Simulation summary

compound & space group & case & method & remark & maximum spin magnetic moment on a single atom [μB] \\
\hline
TiNiSn & F-43m, #216 & lattice parameters set to HfNiSn values & PW91 & - & 0.000 \\
NbFeBi & F-43m & on the lattice of NbFeSb & LDA & - & 0.000 \\
TiBr2 & Fm-3m, #225 & - & HSE06+D3(BJ) & - & 1.683 \\
HfVN2 & R3m, #160 & - & rVV10 & doubtful: differences from other cells or methods may come from unequal k-meshes, smearings or other settings & 1.254 \\